| compound | symmetry | system | theory | remark | substitution energy [eV] |
|---|---|---|---|---|---|
| Ca2Al2O5 (C2A) | Fmmm, #69 | Zn_Al defect (4-fold site), 1/8 substitution | PET-OMat-S (machine-learned potential) | - | 4.6 |
| ScInS3 | Cc | Sb substituting for S (next to 2 In and 1 Sc), 1 in 18 | r2SCAN+D3(BJ)-ATM | doubtful: it includes the strain energy of another functional's geometry | 2.5 |